1. NaCl-type neodymium bismuthide: r2SCAN+rVV10 CIELAB lightness 70, a* value 0.00, b* coordinate in CIELAB colour space -1, CIE 1976 a,b chroma 1
2. CaLaMgSn [F-43m]: r2SCAN CIELAB lightness 79, a* value -4, b* coordinate in CIELAB colour space -8, CIE 1976 a,b chroma 9
3. PdCuAg<sub>4</sub> [#12]: r2SCAN CIELAB lightness 83, a* value 1, b* coordinate in CIELAB colour space 8, CIE 1976 a,b chroma 9
4. Pd<sub>2</sub>PtAg [#166]: r2SCAN CIELAB lightness 84, a* value 2, b* coordinate in CIELAB colour space 2, CIE 1976 a,b chroma 3
5. Rh2CuSn4 [R-3m]: r2SCAN CIELAB lightness 78, a* value 3, b* coordinate in CIELAB colour space -2, CIE 1976 a,b chroma 3
6. La<sub>2</sub>Mg<sub>3</sub>Pd<sub>2</sub>Al [#8]: r2SCAN CIELAB lightness 83, a* value -2, b* coordinate in CIELAB colour space 3, CIE 1976 a,b chroma 4
7. Mg<sub>3</sub>HfNi<sub>8</sub> [#160]: r2SCAN CIELAB lightness 82, a* value 0.00, b* coordinate in CIELAB colour space 8, CIE 1976 a,b chroma 8
8. Nb<sub>2</sub>CS<sub>2</sub> [#166]: r2SCAN+rVV10 CIELAB lightness 65, a* value -3, b* coordinate in CIELAB colour space -6, CIE 1976 a,b chroma 6
9. W<sub>2</sub>MoNiB<sub>3</sub> [#63]: r2SCAN CIELAB lightness 80, a* value 0.00, b* coordinate in CIELAB colour space 3, CIE 1976 a,b chroma 3
10. Ba<sub>2</sub>YIn<sub>2</sub>Bi<sub>4</sub> [#12]: r2SCAN+rVV10 CIELAB lightness 73, a* value 0.00, b* coordinate in CIELAB colour space -4, CIE 1976 a,b chroma 4
11. tetragonal CaRuIrB₂ [I4̄m2]: r2SCAN CIELAB lightness 66, a* value -3, b* coordinate in CIELAB colour space 6, CIE 1976 a,b chroma 7
12. Ca4In3Al [P4/mmm]: r2SCAN CIELAB lightness 80, a* value 10, b* coordinate in CIELAB colour space -2, CIE 1976 a,b chroma 10